DFT results

A Ga atom (bonded to 5 O; 3.55 Å from the defect) at interstitial H (charge -1; as H on metal; nearest metals Zn at 1.6 Å, In at 2.2 Å, Zn at 2.6 Å, Ga at 2.7 Å and Ga at 3.1 Å) in amorphous In-Ga-Zn-O (In:Ga:Zn = 1:3:6) was studied in LAK on r2SCAN geometries (remark: such values missed their lab check; a learned potential made the glass; usually not the lowest form at this charge; includes a lasting rearrangement of the glass), where its ⁷¹Ga quadrupolar coupling constant C_Q equals 14.7 MHz.
Within LAK on r2SCAN geometries, a Ga atom (bonded to 4 O; 3.60 Å from the defect) at interstitial H (charge +1; as a hydroxyl; nearest metals Ga at 2.3 Å, Zn at 2.6 Å, Zn at 2.6 Å, Ga at 3.1 Å and Zn at 3.1 Å) in a-Ga-Zn-O (cation ratio Ga:Zn = 2:1) (remark: such values missed their lab check; a learned potential made the glass) is found to have a ⁷¹Ga quadrupolar coupling constant C_Q of 21.9 MHz.
Within r2SCAN with semicore states, a Ga atom (bonded to 5 O at 1.87 to 1.96 Å) in a-In-Ga-O (cation ratio In:Ga = 1:5) (defect-free, quenched sample 3) (remark: such values missed their lab check; a learned potential made the glass) is found to have a ⁷¹Ga quadrupolar coupling constant C_Q of -18.5 MHz.
A Ga atom (bonded to 5 O; 2.69 Å from the defect) at an O vacancy holding two H (charge +2; as one H on metal and a hydroxyl; the missing O was bonded to 2 Ga; nearest metals Ga at 1.8 Å, Ga at 2.0 Å, Ga at 2.7 Å, In at 3.3 Å and In at 3.5 Å) in a-In-Ga-O (cation ratio In:Ga = 1:2) was studied in r²SCAN (remark: such values missed their lab check; a learned potential made the glass), where its ⁷¹Ga quadrupolar coupling constant C_Q equals 14.6 MHz and its asymmetry ηQ of the quadrupole coupling tensor equals 0.14.
Within r²SCAN, a Ga atom (bonded to 5 O; 3.10 Å from the defect) at interstitial H (charge -1; as a hydroxyl; nearest metals Ga at 2.3 Å, Ga at 2.5 Å, Ga at 2.7 Å, Ga at 2.8 Å and Ga at 3.0 Å) in amorphous Ga2O3 (remark: such values missed their lab check; a learned potential made the glass; metals trap two of the electrons; includes a lasting rearrangement of the glass) is found to have a ⁷¹Ga quadrupolar coupling constant C_Q of -11.9 MHz and an asymmetry ηQ of the quadrupole coupling tensor of 0.61.
A Ga atom (bonded to 4 O; 3.06 Å from the defect) at interstitial H (charge -1; as H on metal; nearest metals Zn at 1.6 Å, Ga at 1.7 Å, Ga at 3.0 Å, Ga at 3.1 Å and Ga at 3.6 Å) in amorphous Ga-Zn oxide (Ga:Zn = 5:1) was studied in r²SCAN (remark: such values missed their lab check; a learned potential made the glass; usually not the lowest form at this charge; the sign means little, as η is near 1), where its ⁷¹Ga quadrupolar coupling constant C_Q equals 13.6 MHz and its asymmetry ηQ of the quadrupole coupling tensor equals 0.98.
A Ga atom (bonded to 5 O at 1.88 to 1.96 Å) in a-In-Ga-O (cation ratio In:Ga = 2:1) (defect-free, quenched sample 5) was studied in r2SCAN with semicore states (remark: such values missed their lab check; a learned potential made the glass), where its ⁷¹Ga quadrupolar coupling constant C_Q equals 25.7 MHz.
A Ga atom (bonded to 5 O; 2.32 Å from the defect) at interstitial H (charge -1; as a hydroxyl; nearest metals Ga at 2.3 Å, Ga at 2.6 Å, In at 2.6 Å, In at 2.9 Å and Ga at 3.1 Å) in a-In-Ga-O (cation ratio In:Ga = 1:1) was studied in HSE06 on r2SCAN geometries (remark: such values missed their lab check; a learned potential made the glass; metals trap two of the electrons, and in HSE06 such forms are almost never as stable as charge +1; includes a lasting rearrangement of the glass), where its ⁷¹Ga quadrupolar coupling constant C_Q equals -31.4 MHz.
A Ga atom (bonded to 4 O at 1.83 to 1.95 Å) in amorphous In-Ga-Zn-O (In:Ga:Zn = 2:3:1) (defect-free, quenched sample 6) was studied in r2SCAN with semicore states (remark: such values missed their lab check; a learned potential made the glass), where its ⁷¹Ga quadrupolar coupling constant C_Q equals 22.7 MHz.
A Ga atom (bonded to 4 O; 2.93 Å from the defect) at interstitial H (charge -1; as a hydroxyl; nearest metals Zn at 2.4 Å, Ga at 2.5 Å, Ga at 2.6 Å, Zn at 2.6 Å and Ga at 2.9 Å) in a-Ga-Zn-O (cation ratio Ga:Zn = 1:1) was studied in LAK on r2SCAN geometries (remark: such values missed their lab check; a learned potential made the glass; metals trap two of the electrons), where its ⁷¹Ga quadrupolar coupling constant C_Q equals -19.6 MHz.
A Ga atom (bonded to 5 O at 1.85 to 2.15 Å) in amorphous In-Ga-Zn-O (In:Ga:Zn = 1:4:1) (defect-free, quenched sample 5) was studied in LAK on r2SCAN geometries (remark: such values missed their lab check; a learned potential made the glass), where its ⁷¹Ga quadrupolar coupling constant C_Q equals 13.2 MHz.
A Ga atom (with a share of the trapped electrons; neighbours O at 1.90, 1.92 and 2.12 Å; nearest metal Zn at 2.34 Å; 1.74 Å from the defect) at an O vacancy (charge 0; the missing O was bonded to 1 In, 1 Ga and 2 Zn; nearest metals Ga at 1.7 Å, Zn at 2.0 Å, In at 2.4 Å, Zn at 2.5 Å and Ga at 3.2 Å) in amorphous In-Ga-Zn oxide (In:Ga:Zn = 3:2:1) was studied in HSE06 on r2SCAN geometries (remark: such values missed their lab check; a learned potential made the glass), where its ⁷¹Ga quadrupolar coupling constant C_Q equals 31.3 MHz and its asymmetry ηQ of the quadrupole coupling tensor equals 0.52.
Within LAK on r2SCAN geometries, a Ga atom (bonded to 4 O at 1.81 to 1.87 Å) in a-Ga-Zn-O (cation ratio Ga:Zn = 1:2) (defect-free, quenched sample 3) (remark: such values missed their lab check; a learned potential made the glass) is found to have a ⁷¹Ga quadrupolar coupling constant C_Q of -14.6 MHz.